[RPBE on r2SCAN geometries] ScAl in Pm-3m, #221, dissolved Ga, rich limits from the elemental reference phases or the onset of spontaneous vacancy formation, neglecting secondary compound phases (remark: the same calculation in r2SCAN missed its lab check; this route is in doubt): Q (V_Sc mechanism, equilibrium, Sc-rich, from the most stable site) = 3.95 eV, Q (V_Al mechanism, equilibrium, Sc-rich, from the most stable site) = 2.72 eV, Q (V_Sc mechanism, equilibrium, Al-rich, from the most stable site) = 1.35 eV, Q (V_Al mechanism, equilibrium, Al-rich, from the most stable site) = 3.58 eV